Computed values

PET-OMat-S (machine-learned potential) run on Si₅Ge₃N₁₆ in P-1, #2 finished: transverse speed of sound in a polycrystal = 7.608 km/s, elastic Debye temperature = 1242 K
MACE-MPA-0 (machine-learned potential) run on Ti6Co5Ni3Zn2 in Pm finished: transverse speed of sound in a polycrystal = 2.589 km/s, elastic Debye temperature = 369.7 K
r²SCAN run on Y₆NiSiGe in P-6, #174 finished: transverse speed of sound in a polycrystal = 2.228 km/s, elastic Debye temperature = 254.3 K
PET-OMat-S (machine-learned potential) run on Ti₄Mn₂Rh₄Au₂Al₃Ga in Fmm2, #42 finished: transverse speed of sound in a polycrystal = 2.730 km/s, elastic Debye temperature = 374.2 K
r²SCAN run on ZrRu₂SiGe in I4mm, #107 finished: transverse speed of sound in a polycrystal = 3.066 km/s, elastic Debye temperature = 405.6 K
SevenNet-l3i5 (machine-learned potential) run on CaLa₃InSnGe₄ in Pm, #6 finished: transverse speed of sound in a polycrystal = 1.783 km/s, elastic Debye temperature = 200.8 K
SevenNet-l3i5 (machine-learned potential) run on CrMoRu₆ in P-6m2, #187 finished: transverse speed of sound in a polycrystal = 2.671 km/s, elastic Debye temperature = 372.5 K
PET-OMat-S (machine-learned potential) run on V₂NiRu₇Si₆ in Fmm2, #42 finished: transverse speed of sound in a polycrystal = 3.074 km/s, elastic Debye temperature = 440.2 K
PET-MAD-S 1.6 (machine-learned potential) run on Sc₆AsP₂Sb₂Bi in C2/m, #12 finished: transverse speed of sound in a polycrystal = 3.147 km/s, elastic Debye temperature = 367.7 K
PET-MAD-S 1.6 (machine-learned potential) run on Ba₆GaBiSb in P-6, #174 finished: transverse speed of sound in a polycrystal = 1.538 km/s, elastic Debye temperature = 145.7 K
HSE06 run on SrCaB₄C₄ in I422, #97 finished: transverse speed of sound in a polycrystal = 5.527 km/s, elastic Debye temperature = 811.4 K
MACE-MPA-0 (machine-learned potential) run on Mg₂Cd₂Te₃Se in C2, #5 finished: transverse speed of sound in a polycrystal = 1.687 km/s, elastic Debye temperature = 174.6 K
MACE-MPA-0+D3(BJ) (machine-learned potential) run on Bi₅SbTe₄S₅ in Cm, #8 finished: transverse speed of sound in a polycrystal = 1.478 km/s, elastic Debye temperature = 159.5 K
PET-OMat-S (machine-learned potential) run on Hf₄Ir₄Co₄ZnIn₃ in P-43m, #215 finished: transverse speed of sound in a polycrystal = 2.057 km/s, elastic Debye temperature = 272.9 K
PET-OMat-S (machine-learned potential) run on Ti₃NbSi₂ in Fmm2, #42 finished: transverse speed of sound in a polycrystal = 4.274 km/s, elastic Debye temperature = 562.4 K
MACE-MPA-0 (machine-learned potential) run on Cd₆Zn₆S₉Te₂Se in P31m, #157 finished: transverse speed of sound in a polycrystal = 2.028 km/s, elastic Debye temperature = 231.5 K